Computed values

compound; symmetry; method; result
MgAu2HF11; P21/c; r²SCAN+rVV10; "electron mass (at 2° from a) 4.3 m_e; electron mass (along b) 29 m_e; electron mass (at 2° from the normal to the ab plane) 43 m_e"
K4TlBr5; I4/m; r²SCAN+rVV10; "electron mass (in the ab plane) 46 m_e; electron mass (along c) 0.19 m_e"
BaMgSbF7; P2_1/c; r2SCAN meta-GGA; "electron mass (at 13° from a) 1.9 m_e; electron mass (along b) 2.4 m_e; electron mass (at 13° from the normal to the ab plane) 2.5 m_e"
CaBiNiO5; P2_1/c; r²SCAN+U; "electron mass (along [10−1]) 2.1 m_e; electron mass (along b) 3.7 m_e; electron mass (at 22° from [101]) 6.6 m_e"
CsLiHg2Br6; R-3; r²SCAN+rVV10; "electron mass (in the ab plane) 0.45 m_e; electron mass (along c) 0.91 m_e"
K2CoPt2S4; C2/m; r2SCAN meta-GGA; "electron mass (along c) 1.1 m_e; electron mass (along b) 20 m_e; electron mass (normal to the bc plane) 21 m_e"
Cs2HgSiTe4; I-42m; r²SCAN+rVV10; "electron mass (in the ab plane) 0.39 m_e; electron mass (along c) 0.43 m_e"
Li2HfZrPt2Ga2; P-4m2; r2SCAN meta-GGA; "electron mass (in the ab plane) 1.7 m_e; electron mass (along c) 1.6 m_e"